Relaxed structures from a DFT study of a free-standing 0.55 nm thick (001) film of ZrSi2 (Cmcm); 3 atomic layers

They can include metastable forms, forms that only their symmetry keeps from distorting, and reference structures, such as a clean host or a free molecule. Many lattices were held, and may come from another functional.

A film (6 Si and 3 Zr atoms), relaxed in PBEsol:
9
Lattice="3.689 0 0 1.8445 7.4313 0 0 0 18.7" pbc="T T F"
Si 3.689 6.847 7.439
Zr 3.689 1.488 7.561
Si 1.844 3.606 7.659
Si 1.844 0.794 9.35
Si 3.689 3.671 9.35
Zr 1.844 5.897 9.35
Si 1.844 3.606 11.041
Zr 3.689 1.488 11.139
Si 3.689 6.847 11.261

A film (6 Si and 3 Zr atoms), relaxed in r2SCAN:
9
Lattice="3.689 0 0 1.8445 7.4313 0 0 0 18.7" pbc="T T F"
Si 3.689 6.862 7.427
Zr 3.689 1.489 7.544
Si 1.844 3.609 7.657
Si 1.844 0.773 9.35
Si 3.689 3.663 9.35
Zr 1.844 5.888 9.35
Si 1.844 3.609 11.043
Zr 3.689 1.489 11.156
Si 3.689 6.862 11.273
